Simulation summary

[r2SCAN + a Boltzmann size-effect model] Mg2Ni3Si (R-3m), averaged over orientations, single crystal with fully diffuse surfaces (remark: not checked against measurements; its bulk resistivity comes from a calculation that missed its lab check): square-wire resistivity at 295 K (5 nm wide) = 66.6 μΩ cm, square-wire resistivity at 295 K (10 nm wide) = 42.3 μΩ cm, square-wire resistivity at 295 K (20 nm wide) = 29.8 μΩ cm, square-wire resistivity at 295 K (50 nm wide) = 22.3 μΩ cm
[r2SCAN + a Boltzmann size-effect model] CaRh2Ge2 (calcium rhodium germanide) (I4/mmm), (110) top surface, current in that plane and perpendicular to [1-10], single crystal with fully diffuse surfaces (remark: not checked against measurements; its bulk resistivity comes from a calculation that missed its lab check): square-wire resistivity at 295 K (5 nm wide) = 30.9 μΩ cm, square-wire resistivity at 295 K (10 nm wide) = 20.0 μΩ cm, square-wire resistivity at 295 K (20 nm wide) = 14.3 μΩ cm
[r2SCAN + spin-orbit coupling + a Boltzmann size-effect model] L12 ZrIr3 (Pm-3m), averaged over orientations, single crystal with fully diffuse surfaces (remark: not checked against measurements; its bulk resistivity comes from a calculation that missed its lab check): square-wire resistivity at 295 K (5 nm wide) = 29.6 μΩ cm, square-wire resistivity at 295 K (10 nm wide) = 20.7 μΩ cm, square-wire resistivity at 295 K (20 nm wide) = 16.1 μΩ cm, square-wire resistivity at 295 K (50 nm wide) = 13.3 μΩ cm
[r2SCAN + a Boltzmann size-effect model] scandium digermanide (ScGe2) (Cmcm), (101) top surface, current along [10-1], single crystal with fully diffuse surfaces (remark: not checked against measurements; its bulk resistivity comes from a calculation that missed its lab check): square-wire resistivity at 295 K (5 nm wide) = 32.0 μΩ cm, square-wire resistivity at 295 K (10 nm wide) = 24.2 μΩ cm, square-wire resistivity at 295 K (20 nm wide) = 20.2 μΩ cm
[r2SCAN + a Boltzmann size-effect model] Li2AuIn (F-43m), (001) top surface, current along [110], single crystal with fully diffuse surfaces (remark: not checked against measurements; its bulk resistivity comes from a calculation that missed its lab check): square-wire resistivity at 295 K (5 nm wide) = 28.7 μΩ cm, square-wire resistivity at 295 K (10 nm wide) = 18.5 μΩ cm, square-wire resistivity at 295 K (20 nm wide) = 13.4 μΩ cm
[r2SCAN + a Boltzmann size-effect model] copper disulfide (CuS2) (Pnnm), (111) top surface, current in that plane and perpendicular to [10-1], single crystal with fully diffuse surfaces (remark: not checked against measurements; its bulk resistivity comes from a calculation that missed its lab check): square-wire resistivity at 295 K (5 nm wide) = 52.9 μΩ cm, square-wire resistivity at 295 K (10 nm wide) = 38.6 μΩ cm, square-wire resistivity at 295 K (20 nm wide) = 31.6 μΩ cm
[r2SCAN + a Boltzmann size-effect model] intermetallic PdBi (P6_3/mmc), (10-11) top surface, current along [-12-10], single crystal with fully diffuse surfaces (remark: not checked against measurements; its bulk resistivity comes from a calculation that missed its lab check): square-wire resistivity at 295 K (5 nm wide) = 31.9 μΩ cm, square-wire resistivity at 295 K (10 nm wide) = 21.0 μΩ cm, square-wire resistivity at 295 K (20 nm wide) = 15.5 μΩ cm
[r2SCAN + a Boltzmann size-effect model] intermetallic LiIrAl2 (Fm-3m), (001) top surface, current along [110], single crystal with fully diffuse surfaces (remark: not checked against measurements; its bulk resistivity comes from a calculation that missed its lab check): square-wire resistivity at 295 K (5 nm wide) = 25.8 μΩ cm, square-wire resistivity at 295 K (10 nm wide) = 17.8 μΩ cm, square-wire resistivity at 295 K (20 nm wide) = 13.7 μΩ cm
[r2SCAN + a Boltzmann size-effect model] ZrP (Fm-3m), (111) top surface, current in that plane and perpendicular to [10-1], single crystal with fully diffuse surfaces (remark: not checked against measurements; its bulk resistivity comes from a calculation that missed its lab check): square-wire resistivity at 295 K (5 nm wide) = 47.4 μΩ cm, square-wire resistivity at 295 K (10 nm wide) = 36.9 μΩ cm, square-wire resistivity at 295 K (20 nm wide) = 32.0 μΩ cm
[r2SCAN + a Boltzmann size-effect model] intermetallic BaAg5 (P6/mmm), averaged over orientations, single crystal with fully diffuse surfaces (remark: not checked against measurements; its bulk resistivity comes from a calculation that missed its lab check): square-wire resistivity at 295 K (5 nm wide) = 67.6 μΩ cm, square-wire resistivity at 295 K (10 nm wide) = 48.2 μΩ cm, square-wire resistivity at 295 K (20 nm wide) = 38.4 μΩ cm, square-wire resistivity at 295 K (50 nm wide) = 32.8 μΩ cm
[r2SCAN + a Boltzmann size-effect model] YCu2Si2 (yttrium copper silicide) (I4/mmm), (001) top surface, current along [100], single crystal with fully diffuse surfaces (remark: not checked against measurements; its bulk resistivity comes from a calculation that missed its lab check): square-wire resistivity at 295 K (5 nm wide) = 48.9 μΩ cm, square-wire resistivity at 295 K (10 nm wide) = 29.1 μΩ cm, square-wire resistivity at 295 K (20 nm wide) = 19.1 μΩ cm
[r2SCAN + a Boltzmann size-effect model] D022 tantalum trialuminide, (001) top surface, current in that plane and perpendicular to [100], single crystal with fully diffuse surfaces, D022 structure (remark: not checked against measurements; its bulk resistivity comes from a calculation that missed its lab check): square-wire resistivity at 295 K (5 nm wide) = 143 μΩ cm, square-wire resistivity at 295 K (10 nm wide) = 85.2 μΩ cm, square-wire resistivity at 295 K (20 nm wide) = 55.1 μΩ cm
[RPBE + a Boltzmann size-effect model] intermetallic Pd2Be (I4/mmm), averaged over orientations, single crystal with fully diffuse surfaces (remark: not checked against measurements; its bulk resistivity comes from a calculation that missed its lab check): square-wire resistivity at 295 K (5 nm wide) = 22.4 μΩ cm, square-wire resistivity at 295 K (10 nm wide) = 13.3 μΩ cm, square-wire resistivity at 295 K (20 nm wide) = 8.63 μΩ cm, square-wire resistivity at 295 K (50 nm wide) = 5.75 μΩ cm
[PBEsol + a Boltzmann size-effect model] Al5W (P6322), averaged over orientations, single crystal with fully diffuse surfaces (remark: not checked against measurements; its bulk resistivity comes from a calculation that missed its lab check): square-wire resistivity at 295 K (5 nm wide) = 60.6 μΩ cm, square-wire resistivity at 295 K (10 nm wide) = 36.2 μΩ cm, square-wire resistivity at 295 K (20 nm wide) = 23.7 μΩ cm, square-wire resistivity at 295 K (50 nm wide) = 16.1 μΩ cm
[RPBE + a Boltzmann size-effect model] cubic Laves phase Al2Y, averaged over orientations, single crystal with fully diffuse surfaces (remark: not checked against measurements; its bulk resistivity comes from a calculation that missed its lab check): square-wire resistivity at 295 K (5 nm wide) = 67.9 μΩ cm, square-wire resistivity at 295 K (10 nm wide) = 49.3 μΩ cm, square-wire resistivity at 295 K (20 nm wide) = 40.0 μΩ cm, square-wire resistivity at 295 K (50 nm wide) = 34.6 μΩ cm
[r2SCAN + a Boltzmann size-effect model] intermetallic CaPd5 (P6/mmm), (0001) top surface, current in that plane and perpendicular to [11-20], single crystal with fully diffuse surfaces (remark: not checked against measurements; its bulk resistivity comes from a calculation that missed its lab check): square-wire resistivity at 295 K (5 nm wide) = 41.9 μΩ cm, square-wire resistivity at 295 K (10 nm wide) = 31.7 μΩ cm, square-wire resistivity at 295 K (20 nm wide) = 26.6 μΩ cm